DFT results

According to SevenNet-l3i5 (machine-learned potential), MnNi6In (P4/mmm) has a C44 of 92.55 GPa, a Poisson's ratio (Hill) of 0.312, a longitudinal sound velocity v_l (polycrystalline) of 5.166 km/s, a transverse elastic wave velocity in the polycrystal of 2.702 km/s and a Debye temperature from elastic wave velocities of 394.1 K.